Simulation summary

compound  case  theory  remark  ΔE_ads relative to the clean surface (positive = weaker adsorption) [eV]
N2H4 on the Ru(10-15) surface at a p-cymene precoverage of 0.6 molecules nm⁻²  1.69 nm² cell, cymene: p-cymene  optB88-vdW//rev-vdW-DF2  the same calculation in rev-vdW-DF2 missed its lab check on clean surfaces; the search may have missed a lower arrangement of the layer; the clean surface's cell may differ in width  0.12
SiH3SiHSiH3 adsorbed on the CH3O-precovered Si-terminated NbSi2(10-12) surface (7.8 CH3O/nm²)  slab area 1.53 × 10⁻¹⁴ cm² per cell  r²SCAN+rVV10//rev-vdW-DF2  the same calculation in rev-vdW-DF2 missed its lab check on clean surfaces; the surface itself rearranges; the layer rearranges into a higher form than its reference, and a lower one may exist; an adsorbed state may be short-lived  2.38
Si3H8 surface species on the silicon termination of C54-TiSi2(111) with N(CH3)2 preadsorbed at an areal density of 3.7 nm⁻²  slab area 1.36 × 10⁻¹⁴ cm² per cell  rev-vdW-DF2  this method missed its lab check on clean surfaces; an adsorbed state may be short-lived; it may split as it lands; it binds differently on the clean surface  0.38
C6H6-precovered Mo(110) (1.7 C6H6 per nm²) with adsorbed (CH3)3CNH2  slab area 1.75 × 10⁻¹⁴ cm² per cell  optB88-vdW//rev-vdW-DF2  the same calculation in rev-vdW-DF2 missed its lab check on clean surfaces; the clean surface's cell may differ in width  0.14